Pb3S2Se (No. 71), (001) surface plane, film 12.7 angstroms in thickness; HISS; valence band maximum below the vacuum level: 5.01 eV
Cu2HfS3 (No. 11), (010) surface plane, film 3.6 angstroms in thickness; HISS; valence band maximum below the vacuum level: 6.43 eV
InAuAs2 (C2/m), (010) surface, 3.7 Å film; DFT-r2SCAN; valence band maximum below the vacuum level: 4.64 eV
Li2CaI4 (No. 12), (110) surface plane, film 17.3 angstroms in thickness; DFT-r2SCAN; valence band maximum below the vacuum level: 6.75 eV